ωB97X-D3(BJ) run on gaseous SiMe3(OiPr)⁺, doublet, cation of: isopropoxytrimethylsilane finished: energy of zero-point vibrations = 5.672 eV
rev-vdW-DF2 run on an adatom of W on free-standing monolayer 2H-WSe2 finished: q at EF = E_VBM + Eg/2 = 0.00 e
HSE06 run on zinc blende SiGe (space group F-43m), C_{Si}-V_{Si} associate, an ordered alloy, charge -1, spin 1/2, about Cs symmetry, nucleus: Ge with 3 Si at 2.42 to 2.45 Å, 3.38 Å from the atom with the most spin (remark: the ground state is unsure; may be spin-contaminated; rough, as it's sensitive to the k-mesh; the isotropic part lacks core polarization) finished: smallest-magnitude principal value of the ⁷³Ge hyperfine tensor = -139 MHz, principal HFCC A(⁷³Ge), intermediate in magnitude = -139 MHz, principal ⁷³Ge HFCC of greatest magnitude = -153 MHz
DD-RSH-CAM run on monoclinic InAl₇N₈ (space group Cm), Ni_{Al} center, ordered alloy, Wyckoff position 2a, coordinated by 4 N at an average distance of 1.91 Å (remark: less sure for a partly filled d or f shell; this method missed its lab check) finished: (0/1+) donor level above the valence band = 0.42 eV, (0/1+) donor level below the conduction band = 4.81 eV, (1-/0) acceptor level above the valence band = 1.90 eV, (1-/0) acceptor level below the conduction band = 3.33 eV
r²SCAN run on monoclinic HfZrO₄ (space group Pc), Pt_{Hf} center, polar orthorhombic phase, Hf and Zr in alternate (001) planes, charge 0, atom: Pt with 6 O at 2.00 to 2.11 Å, part of the defect finished: ground-state partial charge on platinum from Bader analysis = 1.52 e
ωB97M-V//ωB97X-D3(BJ) run on gaseous WCl4(NH2)⁻, triplet, anion of: amidotetrachlorotungsten (remark: the singlet is spin-contaminated, so the true gap is probably about twice this) finished: ΔE_elec(singlet − triplet) = 0.34 eV
rev-vdW-DF2 run on reaction Mo((CH3)3CN)2(N(CH3)2)2(g) + 3/2 CH3OH(g) → Mo(s) + 4 HCN(g) + 3/2 CO(g) + 8 CH4(g) (remark: this method missed its lab check, putting depositions too far uphill) finished: reaction energy from total electronic energies = 4.69 eV, free energy change of the reaction at 200 °C, 1 bar of each gas = -3.94 eV, free energy change of the reaction at 300 °C, 1 bar of each gas = -5.53 eV, free energy change of the reaction at 400 °C, 1 bar of each gas = -7.10 eV
r²SCAN+rVV10 run on initially bare anatase TiO2(101), after replacing 2.6 O per nm² by S, reaction O(surface) + 1/2 S2(g) → S(surface) + 1/2 O2(g), lateral cell area of 1.16 nm² (remark: not checked against measurements) finished: coverage-averaged reaction energy, 0 → this coverage = 1.86 eV
PBEsol on rescaled r²SCAN geometries run on cubic Rh (space group Fm-3m), Cl–vacancy complex, Cl coordination: 12 Rh, incl. E_f(vacancy), Cl source: HCl, H₂ released (remark: not checked against measurements) finished: E_sol (no ZPE) = 3.79 eV, solution energy including r2SCAN zero-point energy = 3.76 eV
rev-vdW-DF2 run on N adatom on clean Ni(111), 1.20/nm² coverage finished: shortest N(adsorbate)-Ni(surface) bond length = 1.75 angstrom
r²SCAN run on amorphous In-Ga-Zn oxide (In:Ga:Zn = 4:1:1), In atom (bonded to 6 O at 2.08 to 2.27 Å), defect-free, quenched sample 3 (remark: such values missed their lab check, which had only other elements; a learned potential made the glass) finished: ¹¹⁵In nuclear quadrupole coupling constant (C_Q) = 92 MHz, electric-field-gradient (EFG) asymmetry η = 0.66
rev-vdW-DF2 run on 3-atom silver nucleus on the clean AlN(10-10) surface, lowest-lying isomer found, unreacted with the support (remark: the same calculation in r2SCAN+rVV10 missed its lab check) finished: island binding energy per atom with respect to well-separated adatoms (> 0 if bound) = 0.57 eV, E_(N−1) + E1 − EN (adsorbed clusters and isolated adatom) = 0.49 eV, per-atom energy with the bulk metal as zero = 0.75 eV, Eb/n relative to isolated gas-phase atoms (positive = bound) = 2.01 eV
r²SCAN+rVV10 run on Pt single atom + 2 V_Se2 (adjacent columns) in free-standing 1H-MoSe₂ monolayer (remark: this method missed its lab check) finished: binding energy at the global-minimum site with respect to the free atom, positive if bound = 5.69 eV, relative energy of the permeation transition state (reference: isolated atom) = -5.46 eV, energy relative to bulk Pt at its deepest site = 0.42 eV, transition-state energy for passing through the sheet, relative to bulk Pt = 0.65 eV, energy relative to an adatom on the pristine sheet at its deepest site = -2.70 eV, transition-state energy for passing through the sheet, relative to an adatom on the pristine sheet = -2.47 eV
harmonic transition-state theory on rev-vdW-DF2 run on dissociation of star-shaped C4* into CCC* and C* on Si-terminated NiSi₂(111), star-C4: three bare carbon atoms around a fourth (remark: this method missed its lab check on barriers; the surface itself rearranges; the barrier may be far too high, as the path may not begin at the reactant's lowest pose) finished: lg(k_fwd/s⁻¹) at 200 °C = 7.2, lg(k_fwd/s⁻¹) at 300 °C = 8.4, lg(k_fwd/s⁻¹) at 400 °C = 9.2, log10 of the backward rate constant in site⁻¹ s⁻¹ at 300 °C and unit coverages = 1.5
RPBE on r²SCAN geometries run on Rh substituting for Ti in amorphous Ti₃₅Al₁₅N₅₀, mean value over the sites sampled (remark: not checked against measurements; a learned potential made the glass; only 1 site gave a value; sites were chosen for an easy hop of the host's atom) finished: vacancy binding energy, Eb, with a neighbouring Ti vacancy (positive if attractive) = -0.49 eV, ΔEa vs Ti self-diffusion, vacancy hop (barrier difference − binding) = 0.71 eV
rev-vdW-DF2 run on Ag_5 supported on non-terminated Ge(100) with a p(2×2) buckled-dimer structure, lowest-lying isomer found, unreacted with the support (remark: the same calculation in r2SCAN+rVV10 missed its lab check) finished: per-atom energy with the bulk metal as zero = 0.40 eV, Eb/n relative to isolated gas-phase atoms (positive = bound) = 2.37 eV, energy cost of dividing into two surface-bound clusters with 3 and 2 atoms = 0.48 eV
CCSD(T)//ωB97X-D3(BJ) run on the gas-phase dissociative ionization e⁻ + NbH → Nb⁺ + H + 2 e⁻ (remark: not checked against measurements; an atom's spin-orbit lowering may be too small) finished: 0 K thermochemical threshold energy = 9.45 eV
DD-PBE0 on HSE06 geometries run on monoclinic ZrO₂ (space group P2₁/c), As_{O} center, charge 0, spin 1/2, on the O site with 3 Zr at a mean 2.09 Å, about C1 symmetry, nucleus: Zr with 6 O at 2.07 to 2.29 Å and 1 As at 2.53 Å, 2.53 Å from the atom with the most spin (remark: this charge is never the stable one; the isotropic part is numerically unsure by about 3 MHz; the isotropic part lacks core polarization) finished: ⁹¹Zr isotropic hyperfine coupling constant = -49.6 MHz
rev-vdW-DF2//r²SCAN+rVV10 run on initially bare Cu(111), after adsorbing 9.1 Cl per nm², reaction Cl(g) → Cl(surface), 0.66 nm² cell (remark: r2SCAN+rVV10 missed its lab check) finished: coverage-averaged reaction energy, 0 → this coverage = -3.00 eV
DD-r²SCAN run on alpha-GaN, V_{N} center, total spin moment of 0 μB in the +3 charge state and 1 μB in the +2 charge state (remark: one charge is never the lowest (negative U)) finished: (2+/3+) triple donor level above the valence band = 0.70 eV, (2+/3+) triple donor level below the conduction band = 2.99 eV
r²SCAN+rVV10 run on disordered RuO₂ layer on Ru(0001), with 3.8 OH per nm² (a model of ruthenium's native oxide), full inhibitor layer of aniline (bound by aniline + OH* → C6H6N* + H2O), A = 1.57 nm², θ = 3.8 molecules nm⁻² (remark: this method missed its lab check on layers' densities and losses; one patch of a glass that a learned potential made; sensitive to the site) finished: average ΔE of reaction per molecule = -0.64 eV
collision theory for hard spheres 5 Å across run on the gas-phase oxidative addition Ru(Me-amd)2(CO) + SiH4 → RuH(Me-amd)2(SiH3)(CO), Me-amd: N,N'-dimethylacetamidinate (remark: not checked against measurements; no saddle was found, and the real rate may be far lower; may be far slower at low pressure) finished: common logarithm of an upper bound on the second-order rate coefficient in cm³ molecule⁻¹ s⁻¹ at 100 °C in the infinite-pressure limit = -9.4, common logarithm of an upper bound on the second-order rate coefficient in cm³ molecule⁻¹ s⁻¹ at 200 °C in the infinite-pressure limit = -9.3, common logarithm of an upper bound on the second-order rate coefficient in cm³ molecule⁻¹ s⁻¹ at 300 °C in the infinite-pressure limit = -9.3, common logarithm of an upper bound on the second-order rate coefficient in cm³ molecule⁻¹ s⁻¹ at 400 °C in the infinite-pressure limit = -9.3
r²SCAN + SOC + Boltzmann transport with a constant mean free path run on hexagonal Nb₃AsTe₃ (space group P6₃/m), relaxed using the r2SCAN functional (remark: the same calculation in r2SCAN missed its lab check; so anisotropic that a polycrystal's value can lie far from the mean) finished: apparent carrier concentration from the magnitude of the mean Hall coefficient at 295 K = 0.273 ×10²² cm⁻³, μH/λ at 295 K (mean free path λ in nm) = 4.12 cm² V⁻¹ s⁻¹
r²SCAN run on a-InGaZnO (In:Ga:Zn = 2:1:2), Zn atom (neighbours O at 1.95, 1.98, 2.04 and 2.09 Å; nearest metal Zn at 2.92 Å; 3.44 Å from the defect) at an O vacancy holding one H (charge 0; as H on metal; the missing O was bonded to 1 In, 1 Ga and 1 Zn; nearest metals Ga at 1.8 Å, Zn at 1.9 Å, In at 2.7 Å, Zn at 3.0 Å and Zn at 3.3 Å) (remark: not checked against measurements; a learned potential made the glass; it may ionize in a larger cell; the isotropic part lacks core polarization; this form is never the stable one in HSE06) finished: isotropic part of the ⁶⁷Zn hyperfine interaction = 26.3 MHz, smallest-magnitude principal value of the ⁶⁷Zn hyperfine tensor = 24.9 MHz, principal ⁶⁷Zn HFCC (middle in magnitude) = 25.6 MHz, ⁶⁷Zn hyperfine tensor eigenvalue of greatest magnitude = 28.3 MHz
GGA-PBEsol run on Hf₀.₅Zr₀.₅O₂, tetragonal, S.G. P42/nmc, 3.12% of cation sites occupied by Ge, zero pressure, one Zr₁₆Hf₁₅GeO₆₄ SQS (remark: not checked against measurements) finished: mean high-frequency relative permittivity = 5.37
B3LYP-D4/C-PCM run on first transition structure for hydrolytic scission of the Si-Sn bond of SiH₃-SnH₃, a molecular model of SiGeSn, in water, 3 further explicit waters, in pure water, direct path with no adduct; at this point: Si-O forms, Si-Sn breaks and H transfer finished: length of the Si–Sn bond to the leaving group = 3.405 angstrom, absolute value of the imaginary frequency = 490 cm-1, interatomic distance r(Si-O) for the developing bond = 1.738 angstrom, ∠(forming bond, bond to LG) = 178 deg
r²SCAN + T-matrix and Boltzmann transport run on cassiterite (SnO₂), V_Sn, -4 charge state, excluding phonon scattering by free carriers, isotropic average (remark: this method missed its lab check on dopants that give free carriers; the defect's scattering is probably a little low; the change in the bonds probably reaches beyond the atoms calculated; a lower structure may have been missed; this charge state may not be the stable one) finished: defect concentration for a 10% reduction in lattice thermal conductivity at room temperature = 8.3e+18 per cm³, defect concentration for a 50% reduction in lattice thermal conductivity at room temperature = 1.1e+20 per cm³
vdW-DF2 run on HfF₄ on a TiN(111) slab whose next N layer is fully exchanged for O, not dissociated, surface concentration 1.08E14 cm-2 (remark: partly dissociated, with a bond stretched by over 18%; an idealized termination; at best metastable, as a reacted form is lower in r2SCAN+rVV10; a bond of the surface opens) finished: shortest Hf(adsorbate)-O(surface) bond length = 2.12 angstrom
GGA-PBEsol run on single Ir adatom on Ir(111) under 3% biaxial compressive strain (remark: not checked against measurements) finished: adatom migration barrier for hopping in the most favorable direction = 0.342 eV
PBE0-D3(BJ) run on gaseous Zn(SiMe3)Cl finished: permanent dipole moment = 3.70 D, HOMO level = -7.41 eV, calculated frontier orbital energy gap = 6.60 eV, ZPVE = 295.8 kJ mol⁻¹, molar entropy under standard conditions of pressure, 298 K = 417 J/(mol K), ω of the strongest IR band (harmonic) = 862 cm-1
r²SCAN + Boltzmann transport run on orthorhombic Cu₃Al (space group Pmmn), in the setting with a < b (remark: this method missed its lab check) finished: a-axis phonon-limited resistivity at 295 K = 3.47 μΩ·cm, ρb(295 K), phonon-limited = 5.17 μΩ·cm, electrical resistivity due to phonon scattering at 295 K, current along c = 5.15 μΩ·cm, ρph,avg at 295 K (average over directions) = 4.44 μΩ·cm
transition-state theory on RPBE with r²SCAN+rVV10's prefactor run on Ni/NiAl(110) (single adatom, bare surface) (remark: the same calculation in r2SCAN+rVV10 missed its lab check on barriers) finished: surface-diffusion hop rate per path, lowest-barrier direction, 25 °C = 1.8e+06 s⁻¹, surface-diffusion hop rate per path, lowest-barrier direction, 100 °C = 3.4e+07 s⁻¹, surface-diffusion hop rate per path, lowest-barrier direction, 250 °C = 9.4e+08 s⁻¹, surface-diffusion hop rate per path, lowest-barrier direction, 400 °C = 6e+09 s⁻¹